DFT results

With r2SCAN+rVV10, we obtain for ZrSc2BaSe6 (P312) a crystal density of 4.38 g/cm^3, a decomposition energy ΔE_d (compound minus competing phases) of 32 meV/atom and an atomization energy per atom of 5.22 eV per atom.